NiAl (Pm-3m), randomly placed V atoms on Al sites, 2.8 per 100 lattice sites, or 6% of the Al sites, begun with parallel moments by r2SCAN on PBEsol geometries (remark: this functional tends to overestimate metals' moments) => DOS at EF 0.42 states/(eV atom)
Sn at the coincidence interface of Cu(111) with Mo(110), one solute atom per 1.11 nm², matched at 10:8 surface cells, rotated by 5.3°, Mo strained by 0.3% and -1.7% by r²SCAN (remark: this method missed its lab check; an idealized interface, with no sites tried inside the Mo; the conductor would break within itself first) => Rice-Wang ΔW_sep per solute, solute retained on the cleaved Mo surface (< 0 embrittling) -1.22 eV, change in work of separation per unit area (solute on the Mo fracture surface) -0.18 J m⁻²
gaseous AsH2(hmds), name: (bis(trimethylsilyl)amino)arsine by ωB97M-V//ωB97X-D3(BJ) (remark: not checked against measurements) => IE_v 8.62 eV, adiabatic ionization energy (AIE) 7.79 eV, adiabatic EA (anion relaxes to weakly associated fragments) 0.11 eV, anion VDE (anion is a weakly bound complex of fragments) 2.20 eV
non-polar orthorhombic (Pbcn) HfO2 with N on 1.56% of the anion sites and H on 1.56% of the anion sites, stress-free, Hf32O62NH cell by r2SCAN+rVV10 => average Bader charge per Hf atom 2.73 e, average Bader charge per O atom -1.37 e, average Bader charge per N atom -1.70 e, average Bader charge per H atom -0.67 e
ordered GeSe0.75S0.25 (P-1, #2), W_i center, an ordered alloy by r2SCAN+rVV10 (remark: this charge state isn't settled) => nearest-neighbour distance dNN of W (neighbour: Ge), charge 0 2.43 Å
otherwise adsorbate-free InP(110) surface, reaction CH3* + H* → CH4(g) (recombinative desorption) at two bonded surface atoms (In-CH3 and P-H), 1.47 nm² cell by r2SCAN+rVV10 => R(C-H) in the transition-state geometry, new bond 1.60 Å, TS bond length of the In–C bond that is cleaved 2.34 Å, TS bond length of the P–H bond that is cleaved 1.70 Å, minimum possible magnitude of the imaginary frequency at the saddle point 1244 cm-1
CdSe (cadmium(II) selenide) (F-43m, #216), in tension along [111], other stresses relaxed by r²SCAN => shortest Cd–Se bond length at peak stress among bonds present in the unstrained crystal 2.68 Å, maximum Cd–Se bond length at peak stress (bonds as defined in the unstrained crystal) 2.98 Å
antiparallel MgBr2/SnSe2 heterobilayer with AbC BaC stacking (MgBr2 on top), sites lettered from the bottom, anions in capitals, strained to a common lattice by optB86b-vdW (remark: not checked against measurements) => VB edge position relative to E_vac on the upper side -5.976 eV, CB edge position vs. top vacuum level -5.279 eV
wurtzite zinc(II) oxide, nearest-neighbor Vac_Zn–S_O pair, in its lowest form at each charge by HSE (remark: not checked against measurements) => ΔE_form at ε_vol = -1.5% (hydrostatic), q = -2, EF at VBM 97 meV, ΔE_form at ε_vol = +1.5% (hydrostatic), q = -2, EF at VBM -112 meV, ΔE_form (-2% biaxial strain, (001) plane, q = -2, EF at VBM) 112 meV, ΔE_form (+2% biaxial strain, (001) plane, q = -2, EF at VBM) -184 meV, E_form(ε = -1%) − E_form(ε = 0), uniaxial σ ∥ [100], q = -2, EF = EV, lowest-energy orientation -17 meV, E_form(ε = +1%) − E_form(ε = 0), uniaxial σ ∥ [100], q = -2, EF = EV, lowest-energy orientation -59 meV
low quartz (silicon dioxide), nearest-neighbor Cu_i–Hf_Si pair, charge +2, spin 1/2, about C1 symmetry, nucleus: O with 2 Si at 1.68 Å and 1 Cu at 1.92 Å, 1.92 Å from the atom with the most spin by HSE => PAW-sphere p spin population of the atom 0.038 electrons
the reaction SiF3CH3* → CH3* + SiF3* on Mo/Si-terminated tetragonal MoSi2(110) by harmonic transition-state theory on rev-vdW-DF2 (remark: this method missed its lab check on barriers; DFT didn't follow the whole path) => log10(kf/s⁻¹) at 200 °C 2.2, log10(kf/s⁻¹) at 300 °C 3.7, log10(kf/s⁻¹) at 400 °C 4.8, log10 of the backward rate constant in site⁻¹ s⁻¹ at 300 °C and unit coverages 2.4, log10 of the reaction probability per gas-surface collision at 300 °C -8.8
p(2×2)-reconstructed Si(100) slab (initially adsorbate-free, tilted dimers) with HF added at an areal density of 3.4 nm⁻², recoil ejection of H from the surface, kick along the outward normal to the H atom, which has 1 H-Si bond to the surface and lies 0.08 Å below the highest atom, 1.18 nm² cell at 0 K, one trajectory after a recoil of 3.698 eV by r2SCAN molecular dynamics => m(H) within the atomic spheres at t = 2.14 fs 0.00 μB, m(H) within the atomic spheres at t = 4.97 fs 0.00 μB, m(H) within the atomic spheres at t = 9.25 fs 0.33 μB, m(H) within the atomic spheres at t = 15.4 fs 0.36 μB
AlN(10-10) (clean surface), etch step (*F)(*NH)AlF2 → the surface without it + AlF3(g) (AlF3 leaving; once the site has reacted with 3 HF), 0.93 nm² cell by rev-vdW-DF2//r2SCAN+rVV10 (remark: not checked against measurements) => desorption energy E_des of the volatile product 3.72 eV
hydroxylated bixbyite Y2O3(111), with 3.1 bridging OH per nm², etch step HCl(g) → Cl (on 1 Y) + H (on 1 O) (HCl splitting its H-Cl bond, starting over Y and O), 1.94 nm² cell by HSE06-D3(BJ)//r2SCAN+rVV10 (remark: not checked against measurements) => energy of the product relative to the separated reactants -2.37 eV
amorphous phase of In-Ga-Zn-O with 2:1:1 cation stoichiometry, O atom (neighbours Ga at 1.82 Å (which has 4 O), Zn at 1.99 Å (4 O), In at 2.09 Å (5 O); 2.85 Å from the defect) at an O vacancy (charge +2; the missing O was bonded to 2 In and 1 Ga; nearest metals In at 2.2 Å, Ga at 2.9 Å, Zn at 3.2 Å, In at 3.4 Å and Ga at 3.8 Å), 1 eV broadening, energy scale calibrated to ZnO's measured peak by LAK with a full core hole on r2SCAN geometries (remark: not checked against measurements; a learned potential made the glass) => oxygen K-edge photoabsorption cross section at peak 1 of 3 1.04 Mb, O K-edge XAS peak cross-section (peak 2 of 3) 0.87 Mb, O K-edge XANES intensity at the top of peak 3 of 3 (as a cross section) 0.43 Mb
gaseous Pt(OH)(dmap), name: (1-dimethylamino-2-propoxo)(hydroxo)platinum by r2SCAN-D4//ωB97X-D3(BJ) => ΔE_elec(triplet − singlet) 0.29 eV